Simulation summary

Q: What does r²SCAN give for the Cs-Au-Hg compound Cs2Au2Hg (I4/mmm)?
A: The formation energy per atom is -0.2 eV/atom.

Task: estimate the r²SCAN result for ScCo2Sn (I4/mmm).
Answer: formation energy per atom -0.3 eV/atom